First-principles data

crystal & space group & functional & calculated onset–gap separation (E$_{onset}$ − E$_{gap}$) [eV] & direct-transition absorption onset at α = 10 × 10⁴ cm⁻¹ [eV] & α at 589 nm (direct transitions only) [per μm] & ideal solar cell efficiency η (thickness L = 0.5 μm, direct absorption) [%] \\
\hline
Lu$_{2}$CI$_{2}$ & R$\bar{3}$m, rhombohedral & r2SCAN+rVV10 shifted to the HSE06 gap & 0.68 & 1.81 & 20 & 14.7 \\
GdBi$_{2}$O$_{4}$I & P4/mmm, tetragonal & r2SCAN shifted to the HSE06 gap & 0.51 & 3.51 & 0.00 & 7.5 \\
BaSrCa$_{2}$Sb$_{2}$O & I4mm, tetragonal & r2SCAN+rVV10 shifted to the HSE06 gap & 0.02 & 2.60 & 6.6 & 32.1 \\
BiSb7Te12 & C2/m & r2SCAN+rVV10 shifted to the HSE06 gap & 0.18 & 0.96 & 120 & 12.7 \\
AgVO(AsO4) & C2/c & r2SCAN+U shifted to the HSE06 gap & 0.02 & 1.90 & 9.9 & 25.7 \\
Ga$_{2}$Te$_{2}$IBr & Cm, monoclinic & r2SCAN shifted to the HSE06 gap + spin-orbit coupling & 0.68 & 3.09 & 0.99 & 14.5 \\
Sr$_{3}$Nb$_{2}$VO$_{9}$ & P$\bar{3}$m1, trigonal & r2SCAN+U shifted to the HSE06 gap & 0.42 & 1.59 & 55 & 20.9 \\
Cs$_{2}$Hg$_{3}$I$_{8}$ & Cm, monoclinic & r2SCAN+rVV10 shifted to the HSE06 gap & 0.05 & 3.17 & 0.00 & 9.4 \\
RbFeRu$_{2}$O$_{8}$ & C2/m, monoclinic & r2SCAN+U shifted to the HSE06 gap & 0.10 & 2.36 & 5.2 & 23.6 \\
Bi$_{2}$Cu$_{2}$Al$_{2}$S$_{3}$Cl$_{8}$ & P6$_{3}$/m, hexagonal & r2SCAN shifted to the HSE06 gap + spin-orbit coupling & 0.00 & 2.40 & 4.9 & 29.2 \\
K$_{2}$HfSe$_{3}$ & Cmcm, orthorhombic & r2SCAN+rVV10 shifted to the HSE06 gap & 0.08 & 2.51 & 0.00 & 17.2 \\
Zn$_{2}$Si$_{2}$AsP$_{3}$ & C2, monoclinic & r2SCAN shifted to the HSE06 gap & 0.94 & 3.29 & 0.0082 & 4.6 \\